crystal	case	theory	remark	shortest C–Rh bond length between adsorbate and surface [Å]	C–H bond length in the adsorbate [Å]
CH adsorbed on O-precovered Rh(211) with 16.9 O atoms per nm²	1.07 nm² cell	rev-vdW-DF2	the surface itself rearranges; an adsorbed state may be short-lived; the layer has a lower arrangement that the search missed; may include a further rebuilding of the surface; the layer is metastable	1.95	1.10